## CH₂CHCHO on Ru(0001)
rev-vdW-DF2 results
shortest bond from adsorbate C to surface Ru: 2.15 Å
shortest bond from adsorbate O to surface Ru: 2.05 Å
longest C-H bond length within the adsorbate: 1.13 Å
longest C-C bond length within the adsorbate: 1.46 Å
C-O bond length within the adsorbate: 1.31 Å